Calculated properties

Q: What does harmonic transition-state theory on RPBE//rev-vdW-DF2 give for the reaction Cu(hfac)(cod)* + H* → Cu(cod)* + Hhfac* on Al/Cu-terminated η2-CuAl(001) (axes b < c < a) (Hhfac: hexafluoroacetylacetone (enol), cod: 1,5-cyclooctadiene, hfac: hexafluoroacetylacetonate) (remark: a lower path, on which other bonds change too, may exist; the path's real top is probably higher; probably too high; only an estimate, as no saddle converged)?
A: The log10 of the backward rate constant in site⁻¹ s⁻¹ at 300 °C and unit coverages is 1.9.

Task: estimate the HSE06 result for N at an interstitial site paired with a substitutional Zr impurity at the Hf site (N_i–Zr_Hf) in baddeleyite-type hafnium(IV) oxide (charge 0, spin 1/2, about C1 symmetry, nucleus: Hf with 7 O at 2.09 to 2.29 Å and 1 N at 2.18 Å, 2.18 Å from the atom with the most spin) (remark: this charge is never the stable one; the isotropic part lacks core polarization).
Answer: A_iso(¹⁷⁷Hf) -10.1 MHz and axial part (A∥ − A_iso)/2 of the ¹⁷⁷Hf hyperfine tensor 0.73 MHz

Q: What does PBEsol on HSE06 geometries give for a substitutional Ir impurity at the Zr site (IrZr) in baddeleyite (zirconium(IV) oxide) (charge +3, spin 2, about C1 symmetry, nucleus: O with 1 Ir at 1.94 Å and 3 Zr at 2.31 to 2.76 Å, 1.94 Å from the atom with the most spin) (remark: not a gapped ground state in this method)?
A: The Fermi contact hyperfine coupling a_iso of ¹⁷O is -4.26 MHz, the electron–nuclear dipolar coupling constant T for ¹⁷O (A∥ = A_iso + 2T) is -5.59 MHz, the ¹⁷O quadrupolar coupling constant CQ is -3.37 MHz and the N↑ − N↓ in the atom's Voronoi cell is 0.310 electrons.

Task: estimate the harmonic transition-state theory on optB88-vdW//rev-vdW-DF2 result for the surface reaction H2(a) → 2 H(a) on rhodium (111) precovered with 2.5 MeCp per square nanometre (lateral cell area: 1.57 nm²) (remark: the same calculation in rev-vdW-DF2 missed its lab check on clean surfaces' barriers; any barrier to entering the layer is left out; no saddle, as the path falls straight to the products).
Answer: log10 of the reactive sticking probability at 300 °C, assuming no blocking by the layer -2.1

Q: What does r2SCAN+rVV10 give for the band of the bend of OH bonded to Ga and In (the lower in wavenumber of 2 such; one mode per cell) at the reacting site before the step O-H* + O-SiH3* → (O)2SiH2* + H2 (earlier: SiH3(NiPr2) binds at O-H and loses NiPr2 as HNiPr2) on amorphous InGaZnO4 with 6.9 OH per nm² (1.2 nm² cell) (remark: not checked against measurements; one small patch, and a learned potential made the glass; less sure, as it couples to atoms that were held)?
A: The infrared band strength per cell for out-of-plane polarisation is 9.4 km/mol.

Q: What does CCSD(T)//ωB97X-D3(BJ) give for the gas-phase dissociative ionization e⁻ + PCl2(OSiMe3) → PCl2 + OSiMe3⁺ (rearranged) + 2 e⁻ (remark: not checked against measurements)?
A: The Eth (thermochemical, 0 K) is 10.49 eV.

Task: estimate the harmonic transition-state theory on optB88-vdW//rev-vdW-DF2 result for the reaction Si(CH3)(N(C(CH3)(NCH3))(CH3))* → SiN(C(CH3)(NCH3))(CH3)* + CH3* on Ni(111) (remark: the same calculation in rev-vdW-DF2 missed its lab check on barriers).
Answer: log10 of the rate constant of the forward reaction in s⁻¹ at 200 °C 1.1, log10 of the rate constant of the forward reaction in s⁻¹ at 300 °C 3.2, log10 of the rate constant of the forward reaction in s⁻¹ at 400 °C 4.7 and log10 of the backward rate constant in site⁻¹ s⁻¹ at 300 °C and unit coverages 6.6

Q: What does r2SCAN+rVV10 give for a loss peak (mostly the O-H stretch of weakly hydrogen-bonded OH bonded to Si) in the infrared difference spectrum (after less before, reacting groups only, field normal to the surface, 20 cm-1 line width) of the step O-H* + SiMe3(NMe2) → O-SiMe3* + HNMe2 on α-quartz SiO2(10-10), vicinal silanol density 7.6 nm⁻² (A_cell = 1.3 nm²) (remark: not checked against measurements; the product may have lower forms)?
A: The lost infrared intensity, normalised to one cell and quoted for a single line of matching height is 8.9 km/mol.

Q: What does CCSD(T)//ωB97X-D3(BJ) give for the gas-phase proton-transfer reaction WO2(NH2)Cl + NH3 → WO2(NH2)2 + HCl (remark: the same calculation in ωB97M-V missed its lab check on transition metals' reaction enthalpies)?
A: The reaction enthalpy ΔHr (298 K) is 52.4 kJ mol⁻¹.

Task: estimate the PBEsol result for Rh2 cluster on Al(111) (lowest-energy configuration found, surface reaction allowed) (remark: the same calculation in r2SCAN+rVV10 missed its lab check; it reacts with the surface, and a lower structure may well be missing).
Answer: binding energy per atom relative to isolated adatoms (positive = bound) 0.18 eV

Task: estimate the LAK on r2SCAN geometries result for an O atom (bonded to 3 In; 2.70 Å from the defect) at an O vacancy (charge +2; the missing O was bonded to 3 In; nearest metals In at 2.3 Å, In at 2.4 Å, In at 2.4 Å, In at 3.2 Å and In at 3.5 Å) in a-InZnO (In:Zn = 5:1) (remark: such values missed their lab check; a learned potential made the glass).
Answer: oxygen-17 quadrupolar coupling C_Q -2.65 MHz

Task: estimate the HISS result for H at an interstitial site paired with a substitutional Zn impurity at the Al site (H_i–Zn_Al) in α-aluminum(III) oxide (M_tot = 1 μ_B at q = -1, M_tot = 0 μ_B at q = -2) (remark: one charge is never the lowest (negative U); the pair isn't bound at some charges; such values missed their lab check).
Answer: Eem for electron capture at q = -1 (vertical, if radiative) 1.24 eV, vertical optical ionization energy, electron to the conduction band, initial charge state -2 5.76 eV, vertical luminescence energy for valence-band hole capture, initial defect charge -2 3.69 eV and E_opt (vertical), hole photoionization to the valence band from charge -1 8.20 eV

Task: estimate the PBEsol result for Si diffusion along the Σ3 (110) twist grain boundary in bcc Mo (remark: the same calculation in r2SCAN missed its lab check).
Answer: relative energy of substitutional Si, referenced to the most stable Si state there 0.00 eV, relative energy of the substitutional Si–vacancy pair on Mo sites, referenced to the most stable Si state there 2.38 eV and Si interstitial(cy) energy relative to the Si ground-state configuration there 3.76 eV

Task: estimate the r2SCAN result for an O atom (bonded to 3 In; 3.21 Å from the defect) at interstitial H (charge +1; as a hydroxyl; nearest metals In at 2.5 Å, In at 2.6 Å, Ga at 2.6 Å, In at 3.0 Å and In at 3.3 Å) in a-InGaO (In:Ga = 2:1) (remark: such values missed their lab check; a learned potential made the glass).
Answer: oxygen-17 quadrupolar coupling C_Q 5.33 MHz and EFG asymmetry parameter η 0.29

Q: What does HSE06 ΔSCF on r2SCAN geometries give for an O atom (neighbours In at 2.04 Å (which has 5 O), In at 2.12 Å (5 O), In at 2.27 Å (6 O); 3.03 Å from the defect) at an O vacancy (charge +2; the missing O was bonded to 4 In; nearest metals In at 2.6 Å, In at 2.7 Å, In at 2.7 Å, In at 2.8 Å and Zn at 3.4 Å) in a-InZnO (In:Zn = 1:1) (remark: not checked against measurements; a learned potential made the glass; includes a lasting rearrangement of the glass; without the cell's charged background, about 0.2 eV higher per unit of positive charge)?
A: The EB(O 1s) − ⟨EB(O 1s, defect-free film)⟩ is 0.27 eV.

Q: What does DD-r2SCAN + one-dimensional multiphonon theory with HSE06 coupling give for a substitutional Hf impurity at the Al site (HfAl) in 2H-aluminium nitride (M_tot = 1 μ_B at q = 0, M_tot = 2 μ_B at q = -1) (remark: the spin is unsure; such values missed their lab check badly, and real capture can be far faster)?
A: The direct multiphonon electron capture cross-section at 300 K, charge state 0 is 1e-14 cm².